| Compound | Case | Functional | Remark | Lattice thermal conductivity at 300 K with defect scattering from force-constant changes only [W m⁻¹ K⁻¹] |
|---|---|---|---|---|
| wurtzite gallium(III) nitride | Li substituting for Ga (Li_Ga), charge -2, no free-carrier scattering, 1e20 defects/cm³, averaged over directions | HSE06 (partly with r²SCAN force constants) + T-matrix and Boltzmann transport | the same calculation in r2SCAN missed its lab check on dopants that give free carriers; the defect's scattering is probably a little low | 130 |